Computed values

Calculations on HfI4 adsorbed on a full inhibitor layer of trimethoxy(propyl)silane (bound by Si(nPr)(OMe)3 + H* → SiC5H13O2* + CH4O; 2.8 per nm²), less one molecule per cell, on amorphous SiO2 with 4.1 OH per 100 Å² of surface (1.45 nm² surface unit cell) with transition-state theory on r2SCAN+rVV10 (remark: not checked against measurements; one patch of a glass that a learned potential made; the slab has a lower form; with estimated vibrations) yield an Arrhenius parameter E_a of molecular desorption at 250 °C of 1.44 eV, a log10 of the pre-exponential for desorption of the adsorbed molecule without reaction, in s⁻¹, at 250 °C of 18.1, a 150 °C rate constant for desorption as the intact molecule, as log10(k/s⁻¹) of 1.0, a 250 °C rate constant for desorption as the intact molecule, as log10(k/s⁻¹) of 4.3 and a 350 °C rate constant for desorption as the intact molecule, as log10(k/s⁻¹) of 6.5. With transition-state theory on optB88-vdW//r2SCAN+rVV10, we obtain for MoO2Cl2 adsorbed on a full inhibitor layer of 1,2-ethanedithiol (bound by ethanedithiol + OH* → C2H5S2* + H2O; 2.7 per nm²) on amorphous Al2O3 with 7.2 OH per nm² (1.11 nm² cell) (remark: not checked against measurements; one patch of a glass that a learned potential made; the slab has a lower form; with estimated vibrations) an Arrhenius parameter E_a of molecular desorption at 400 °C of 1.02 eV, a 250 °C rate constant for desorption as the intact molecule, as log10(k/s⁻¹) of 8.8, a 400 °C rate constant for desorption as the intact molecule, as log10(k/s⁻¹) of 11.0 and a 550 °C rate constant for desorption as the intact molecule, as log10(k/s⁻¹) of 12.4. With transition-state theory on r2SCAN+rVV10, we obtain for WF6 adsorbed on a full inhibitor layer of acetic acid (bound by AcOH + NH2* → C2H3O2* + NH3; 4.3 per nm²) on amorphous Si3N4 with 4.3 NH2 and 4.3 NH per nm² (1.16 nm² cell) (remark: not checked against measurements; one patch of a glass that a learned potential made; the slab has a lower form; with estimated vibrations) an Arrhenius parameter E_a of molecular desorption at 400 °C of 0.36 eV, a log10 of the pre-exponential for desorption of the adsorbed molecule without reaction, in s⁻¹, at 400 °C of 15.5, a 250 °C rate constant for desorption as the intact molecule, as log10(k/s⁻¹) of 12.0 and a 400 °C rate constant for desorption as the intact molecule, as log10(k/s⁻¹) of 12.8. Calculations on H2O adsorbed on a full inhibitor layer of chlorotrimethylsilane (bound by SiMe3Cl + H* → SiC3H9* + HCl; 2.5 per nm²) on amorphous HfO2 with 6.7 OH per 100 Å² of surface (1.19 nm² surface unit cell) with transition-state theory on HSE06-D3(BJ)//r2SCAN+rVV10 (remark: r2SCAN+rVV10 missed its lab check on layers' densities and losses; one patch of a glass that a learned potential made) yield an Arrhenius parameter E_a of molecular desorption at 250 °C of 0.78 eV, a 150 °C rate constant for desorption as the intact molecule, as log10(k/s⁻¹) of 7.3, a 250 °C rate constant for desorption as the intact molecule, as log10(k/s⁻¹) of 9.1, a 350 °C rate constant for desorption as the intact molecule, as log10(k/s⁻¹) of 10.2 and a 450 °C rate constant for desorption as the intact molecule, as log10(k/s⁻¹) of 11.1. Calculations on tetrakis(dimethylamido)molybdenum adsorbed on a full inhibitor layer of acetic acid (bound by AcOH → C2H3O* + O* + ½ H2; 3.9 per nm²), less one molecule per cell, on Mo(110) (clean surface) (1.54 nm² surface unit cell) with transition-state theory on rev-vdW-DF2//r2SCAN+rVV10 (remark: not checked against measurements; each molecule is taken to wait as the bound ion; its electronic state is in doubt; the adsorbed precursor is ionized, so this holds only at about one per cell; with estimated vibrations) yield an Arrhenius parameter E_a of molecular desorption at 250 °C of 1.33 eV, a 150 °C rate constant for desorption as the intact molecule, as log10(k/s⁻¹) of 2.8, a 250 °C rate constant for desorption as the intact molecule, as log10(k/s⁻¹) of 5.8 and a 350 °C rate constant for desorption as the intact molecule, as log10(k/s⁻¹) of 7.9. Calculations on HfCl4 adsorbed on a full inhibitor layer of 1,3-diisopropylimidazol-2-ylidene (bound by IiPr → C9H15N2* + ½ H2; 1.3 per nm²), less one molecule per cell, on W(110) (clean surface) (1.48 nm² surface unit cell) with transition-state theory on r2SCAN+rVV10 (remark: not checked against measurements; with estimated vibrations) yield an Arrhenius parameter E_a of molecular desorption at 250 °C of 3.21 eV, a log10 of the pre-exponential for desorption of the adsorbed molecule without reaction, in s⁻¹, at 250 °C of 18.3, a 150 °C rate constant for desorption as the intact molecule, as log10(k/s⁻¹) of -20.0, a 250 °C rate constant for desorption as the intact molecule, as log10(k/s⁻¹) of -12.6 and a 350 °C rate constant for desorption as the intact molecule, as log10(k/s⁻¹) of -7.7. With transition-state theory on optB88-vdW//r2SCAN+rVV10, we obtain for tetrakis(dimethylamido)hafnium adsorbed on a full inhibitor layer of acetylacetone (enol) (bound by Hacac + OH* → C5H7O2* + H2O; 2.0 per nm²) on amorphous TiO2 with 4.1 OH per 100 Å² of surface (1.46 nm² surface unit cell) (remark: not checked against measurements; one patch of a glass that a learned potential made; with estimated vibrations) an Arrhenius parameter E_a of molecular desorption at 250 °C of 1.28 eV, a 150 °C rate constant for desorption as the intact molecule, as log10(k/s⁻¹) of 8.6 and a 250 °C rate constant for desorption as the intact molecule, as log10(k/s⁻¹) of 11.6. With transition-state theory on r2SCAN+rVV10, we obtain for bis(cyclopentadienyl)dihydridomolybdenum adsorbed on a full inhibitor layer of acetylacetone (enol) (bound by Hacac → C5H7O2* + ½ H2; 3.4 per nm²), less one molecule per cell, on clean (100) surface of TiN (1.78 nm² surface unit cell) (remark: not checked against measurements; with estimated vibrations) an Arrhenius parameter E_a of molecular desorption at 250 °C of 0.42 eV, a log10 of the pre-exponential for desorption of the adsorbed molecule without reaction, in s⁻¹, at 250 °C of 17.0, a 150 °C rate constant for desorption as the intact molecule, as log10(k/s⁻¹) of 12.1 and a 250 °C rate constant for desorption as the intact molecule, as log10(k/s⁻¹) of 13.0. Calculations on tricarbonyl(trimethylenemethane)ruthenium adsorbed on a full inhibitor layer of isopropanol (bound by iPrOH → C3H7O* + ½ H2; 3.8 per nm²), less one molecule per cell, on Ru(0001) (clean surface) (1.57 nm² surface unit cell) with transition-state theory on optB88-vdW//r2SCAN+rVV10 (remark: not checked against measurements; the inhibitors move aside, over an unknown barrier; with estimated vibrations) yield an Arrhenius parameter E_a of molecular desorption at 250 °C of 2.51 eV, a 150 °C rate constant for desorption as the intact molecule, as log10(k/s⁻¹) of -11.7, a 250 °C rate constant for desorption as the intact molecule, as log10(k/s⁻¹) of -6.0 and a 350 °C rate constant for desorption as the intact molecule, as log10(k/s⁻¹) of -2.1. With transition-state theory on rev-vdW-DF2//r2SCAN+rVV10, we obtain for tetraisopropoxohafnium adsorbed on clean C54-TiSi2(001) (1.57 nm² surface unit cell) (remark: not checked against measurements; includes a rearrangement of the surface; the slab has a lower form) an Arrhenius parameter E_a of molecular desorption at 250 °C of 3.78 eV, a 150 °C rate constant for desorption as the intact molecule, as log10(k/s⁻¹) of -21.8, a 250 °C rate constant for desorption as the intact molecule, as log10(k/s⁻¹) of -13.2, a 350 °C rate constant for desorption as the intact molecule, as log10(k/s⁻¹) of -7.3 and a 450 °C rate constant for desorption as the intact molecule, as log10(k/s⁻¹) of -3.2. Calculations on tricarbonyl(trimethylenemethane)ruthenium adsorbed on a full inhibitor layer of butylphosphonic acid (bound by BuPO3H2 + OH* → PC4H10O3* + H2O; 5.6 per nm²), less one molecule per cell, on Cu2O(100) model of the Cu native oxide, with 5.6 bridging OH sites per nm² (1.43 nm² surface unit cell) with transition-state theory on HSE06-D3(BJ)//r2SCAN+rVV10 (remark: not checked against measurements; the reference layer relaxed to a lower form; with estimated vibrations) yield an Arrhenius parameter E_a of molecular desorption at 250 °C of 0.49 eV, a 150 °C rate constant for desorption as the intact molecule, as log10(k/s⁻¹) of 11.7 and a 250 °C rate constant for desorption as the intact molecule, as log10(k/s⁻¹) of 12.8.